Crystal, Symmetry, System, Theory, "Electron-phonon mass enhancement parameter λ at the r2SCAN level, after any spin-orbit coupling correction"
LaCu4P3, P4/nmm, -, linear response in r2SCAN, 0.24
ZrNbC, P4/nmm, spin-orbit: if heavy, linear response in r2SCAN, 0.91